Calculated properties

[LAK on r2SCAN geometries] a-In–Ga–Zn–O with cation ratio In:Ga:Zn = 1:4:1, O atom (bonded to 1 In, 1 Ga and 1 Zn; 2.35 Å from the defect) at an O vacancy holding one H (charge -1; as H on metal; the missing O was bonded to 1 In, 1 Ga and 1 Zn; nearest metals Ga at 1.5 Å, In at 1.8 Å, Zn at 2.3 Å, In at 3.4 Å and Ga at 3.6 Å) (remark: such values missed their lab check; a learned potential made the glass; metals trap two of the electrons, and in HSE06 such forms are almost never as stable as charge +1): quadrupole coupling C_Q of ¹⁷O = 4.52 MHz
[HISS] wurtzite aluminum nitride in P6₃mc, No. 186, point defect Ta_{Al}, net spin 0 μB at charge +2 and 1 μB at charge +1 (remark: such values missed their lab check): relaxation energy (charge +2, from the geometry of charge +1) = 0.93 eV, Huang Rhys factor (charge +2, from the geometry of charge +1) = 19, effective phonon energy (charge +2, along the +2/+1 configuration coordinate) = 41 meV, relaxation energy (charge +1, from the geometry of charge +2) = 0.89 eV, Huang Rhys factor (charge +1, from the geometry of charge +2) = 20, effective phonon energy (charge +1, along the +2/+1 configuration coordinate) = 38 meV